Simulation summary

When orthorhombic Ca2Rh3Al9 (No. 63) is calculated with DFT-r2SCAN, the Rh 4d orbital occupancy per atom is 8.5, the occupied Rh 4d band center relative to the Fermi level is -2.95 eV, the Al 3p orbital occupancy per atom is 2.2 and the occupied Al 3p band center relative to the Fermi level is -3.25 eV. When rhombohedral Hg3(BO3)2 (No. 167) is calculated with r2SCAN+rVV10, the Hg 5d orbital occupancy per atom is 9.8, the mercury 5d band centre (filled states only, valence band top at zero) is -4.83 eV, the B 2p orbital occupancy per atom is 1.0, the boron 2p band centre (filled states only, valence band top at zero) is -4.12 eV, the O 2p orbital occupancy per atom is 5.0 and the oxygen 2p band centre (filled states only, valence band top at zero) is -2.75 eV. We ran DFT-r2SCAN on LaFe9Ge4 (I4/mcm) and found that its Ge 4s orbital occupancy per atom is 1.5, its occupied Ge 4s band center relative to the Fermi level is -9.36 eV, its Ge 4p orbital occupancy per atom is 3.3 and its occupied Ge 4p band center relative to the Fermi level is -3.77 eV. When trigonal LaGaTeO6 (No. 163) is calculated with DFT-r2SCAN, the Ga 4p orbital occupancy per atom is 0.7, the gallium 4p band centre (filled states only, valence band top at zero) is -3.26 eV, the Te 5s orbital occupancy per atom is 0.7, the tellurium 5s band centre (filled states only, valence band top at zero) is -8.72 eV, the Te 5p orbital occupancy per atom is 1.2 and the tellurium 5p band centre (filled states only, valence band top at zero) is -4.75 eV. When Li3AgPu2S6 (C2/m) is calculated with DFT-r2SCAN, the Ag 4d orbital occupancy per atom is 9.8, the silver 4d band centre (filled states only, valence band top at zero) is -3.12 eV, the Pu 6d orbital occupancy per atom is 2.4, the Pu 5f orbital occupancy per atom is 5.1, the plutonium 5f band centre (filled states only, valence band top at zero) is -1.50 eV and the S 3p orbital occupancy per atom is 4.7. We ran r2SCAN+U on triclinic V2OF5 (No. 1) and found that its V 3d orbital occupancy per atom is 2.9, its vanadium 3d band centre (filled states only, valence band top at zero) is -3.09 eV, its O 2p orbital occupancy per atom is 4.6, its oxygen 2p band centre (filled states only, valence band top at zero) is -3.83 eV, its F 2p orbital occupancy per atom is 5.6 and its fluorine 2p band centre (filled states only, valence band top at zero) is -4.94 eV. When tetragonal Ti4Nb3In (No. 123) is calculated with DFT-r2SCAN, the In 5p orbital occupancy per atom is 2.6 and the occupied In 5p band center relative to the Fermi level is -2.45 eV. We ran r2SCAN+rVV10 on monoclinic V4CTe5 (No. 12) and found that its Te 5p orbital occupancy per atom is 4.3 and its occupied Te 5p band center relative to the Fermi level is -3.15 eV. When tetragonal La2Ni4IrGe3 (No. 115) is calculated with DFT-r2SCAN, the La 5d orbital occupancy per atom is 2.3, the occupied La 5d band center relative to the Fermi level is -2.86 eV, the La 4f orbital occupancy per atom is 0.2, the occupied La 4f band center relative to the Fermi level is -2.00 eV, the Ni 3d orbital occupancy per atom is 8.8 and the occupied Ni 3d band center relative to the Fermi level is -2.06 eV. When CaSn2F11 (Ibam) is calculated with DFT-r2SCAN, the Sn 5s orbital occupancy per atom is 0.5, the tin 5s band centre (filled states only, valence band top at zero) is -5.94 eV, the Sn 5p orbital occupancy per atom is 0.6, the tin 5p band centre (filled states only, valence band top at zero) is -3.35 eV, the F 2p orbital occupancy per atom is 5.6 and the fluorine 2p band centre (filled states only, valence band top at zero) is -1.69 eV. We ran r2SCAN+rVV10 on tetragonal K2BiAlTe4 (No. 121) and found that its K 3p orbital occupancy per atom is 6.0, its potassium 3p band centre (filled states only, valence band top at zero) is -14.36 eV, its Bi 6s orbital occupancy per atom is 2.0, its bismuth 6s band centre (filled states only, valence band top at zero) is -10.97 eV, its Bi 6p orbital occupancy per atom is 2.6 and its Al 3p orbital occupancy per atom is 1.8. When rhombohedral LuGa(BO3)2 (No. 148) is calculated with DFT-r2SCAN, the Lu 5d orbital occupancy per atom is 1.1, the lutetium 5d band centre (filled states only, valence band top at zero) is -3.21 eV, the Lu 4f orbital occupancy per atom is 14, the lutetium 4f band centre (filled states only, valence band top at zero) is -1.79 eV, the Ga 4s orbital occupancy per atom is 0.5 and the gallium 4s band centre (filled states only, valence band top at zero) is -6.44 eV.